Measurements on AgGaTe2 (I-42d) find a formation enthalpy of -140.2 kJ/mol. We ran revPBE on chalcopyrite silver gallium telluride and found that its E_f is -0.32 eV/atom.